Q: What does DD-PBE0 + transition-state theory with r²SCAN prefactors give for an O vacancy in amorphous In-Ga oxide (In:Ga = 3:1) (mean over sites) (remark: a learned potential made the glass; not checked against measurements; only 9 of 32 sites gave a value; in r2SCAN it would probably ionise first at most sites; a larger cell would probably lower r2SCAN's barrier at most sites)?
A: The log10 of the vacancy hop rate (s⁻¹), lowest-barrier hop, charge state 0, 100 °C is -13.9, the log10 of the vacancy hop rate (s⁻¹), lowest-barrier hop, charge state 0, 250 °C is -5.9 and the log10 of the vacancy hop rate (s⁻¹), lowest-barrier hop, charge state 0, 400 °C is -1.4.

Q: What does r²SCAN+rVV10 give for the reaction La-O + NH3 → La-NH2 + H-O of one molecule with one La-O bond in a-LaAlO3 (after reaction at one 2.28 Å bond chosen for a low-lying TS, a site with 6 O neighbors on the attacked La and 3 La on the leaving O, at 103° and 114° to the bond) (remark: a learned potential made the glass; other bonds change too; the attacked bond doesn't fully break)?
A: The partial charge of the attacked lanthanum from Bader analysis is 2.14 e, the Bader charge of the leaving oxygen is -1.32 e, the partial charge (Bader) on the molecule's N is -1.58 e and the q_Bader(transferred H) is 0.59 e.

Q: What does harmonic transition-state theory on rev-vdW-DF2 give for CH4(ads) → CH3(ads) + H(ads) on the W(110) surface (remark: this method missed its lab check on barriers)?
A: The log₁₀ of the forward rate constant kf (s⁻¹) at 200 °C is 4.7, the log₁₀ of the forward rate constant kf (s⁻¹) at 300 °C is 5.8, the log₁₀ of the forward rate constant kf (s⁻¹) at 400 °C is 6.5, the log10 kb (s⁻¹ per site, unit coverages) at 300 °C is 0.6 and the log10 of the probability of reaction per surface impingement from the gas at 300 °C is -5.6.

Task: estimate the RPBE//rev-vdW-DF2 result for adsorbed CNH2 on Si-terminated NbSi2(10-12) (remark: the same calculation in rev-vdW-DF2 missed its lab check; the surface itself rearranges).
Answer: formation energy relative to CH4(g), NH3(g) and H2(g) 2.03 eV

Q: What does r²SCAN on r²SCAN+rVV10 geometries give for the reaction Si-CH3 + HF → Si-F + CH4 of one molecule with one Si-CH3 bond in low-k organosilicate glass (SiCOH) with a 1:1 CH3:Si ratio (Si22C22O33H66 supercell) (a single typical 1.84 Å bond between the attacked Si (bound to 3 O, 1 C) and the leaving C (bound to 3 H, 1 Si, angles to the bond 110°, 111°, 112°)) (remark: the same calculation in r2SCAN+rVV10 missed its lab check on reaction energies; the glass is a bond-switching model)?
A: The ΔE_rxn (vs. free molecule + empty glass, by-product removed to the gas phase, negative = favourable) is -1.74 eV.

Task: estimate the r²SCAN ΔSCF on HSE06 geometries result for the mean line of the regular Hf atoms inside the amorphous HfO2 in a stack of HfO2 on In-terminated InAs(001) (remark: one small model of the interface).
Answer: offset of the InAs-VBM-referenced Hf 4f binding energy from the vacuum-referenced value for HfF4 vapor -9.11 eV

Q: What does r²SCAN give for an O-vacancy defect with 2 added H near the interface of amorphous SiO2 on amorphous InGaZnO4, model 2 (0.4 Å into the a-SiO2 from interface 1) (remark: one site in one model; includes a wider rearrangement of the stack; not checked against measurements)?
A: The −ΔE for the capture of 2 free H atoms, with q = +2 before and after capture is 7.24 eV, the −ΔE for the capture of 2 free H atoms, with q = 0 before and after capture is 4.61 eV, the passivation energy gain relative to 2 free H atoms (positive = bound), for a midgap Fermi level in a-InGaZnO4 is 7.22 eV and the total binding energy with respect to 2 isolated H atoms (positive = stable), Fermi level at the a-InGaZnO4 conduction band edge is 5.71 eV.

Q: What does LC-ωPBE-D3(BJ)/SMD//B3LYP-D4 give for the oxidation by aqueous H2O2 of the Si–Si bond in silicon modeled as a Si(SiH3)2(OH)–SiH3 cluster (1 further explicit water, etchant at 1 mol/L, multistep oxidation) (remark: this method missed its lab check)?
A: The Gibbs free energy of the reactant complex relative to the separated reactants at 25 °C is 30.3 kJ/mol, the Gibbs energy change at 25 °C on going from the separated reactants to transition state 1 (Si-O formation accompanied by 2 H transfers) is 126.5 kJ/mol, the G(adduct intermediate) − G(separated reactants) at 25 °C is 113.0 kJ/mol, the ΔG(TS2) vs. separated reactants (Si–O forming, Si–Si and O–O breaking, 2 H transfers, 25 °C) is 142.6 kJ/mol and the ΔG(separated reactants → product complex) at 25 °C is -487.8 kJ/mol.

Task: estimate the LC-ωPBE-D3(BJ)/SMD//B3LYP-D4 with no outer waters result for the aqueous conversion of [Fe(C3H5NO2S)(H2O)3]⁺ (octahedral, sextet, ligand bound by 1 amine N, 1 carboxyl O and 1 thiol S) to [Fe(C3H6NO2S)(OH)(H2O)2]⁺ (trigonal bipyramidal, sextet, ligand bound by 1 carboxyl O and 1 thiol S, protonated at amine N) (balanced by liquid water; ligand, in any protonation state: L-cysteinate) (remark: not checked against measurements; a ligand is largely a radical, so the oxidation state is only formal).
Answer: Gibbs energy change under standard-state conditions at 25 °C 20.9 kJ/mol

Q: What does ωB97M-V/SMD//B3LYP-D4 with 12 explicit outer waters give for the dissociation of [FeCl(H2O)5]⁺ into [FeCl(OH)(H2O)4] and H⁺ in aqueous solution (remark: this method missed its lab check; the method's mean absolute error on like measurements is 1.6 log units)?
A: The −log Ka at 25 °C is 7.9 and the ΔG°_rxn(25 °C) is 45.0 kJ/mol.

Task: estimate the ωB97M(2)//PBE0-D3(BJ) result for the gas-phase reaction Cu(acac)(NCMe) → Cu(acac) + MeCN (NCMe: acetonitrile, acac: acetylacetonato) (remark: this method missed its lab check).
Answer: bond dissociation enthalpy (BDE) at 298 K 124.9 kJ/mol

Q: What does r²SCAN give for a near-interface C dangling bond backed by three Si, Al2O3 on 4H-SiC(0001) (1.0 Å into the 4H-SiC from interface 2, the C face, (000-1), of 4H-SiC against Al2O3, total charge +1, reaction: among the atoms of C-H + H on an anion, a step that breaks C-H, O-Al and O-H and forms C-H, O-H and Al-O) (remark: one path at one site in one model; a more direct path may be much lower; not checked against measurements)?
A: The forward barrier height is 1.61 eV and the activation energy for the reverse reaction, Ea,r is 1.13 eV.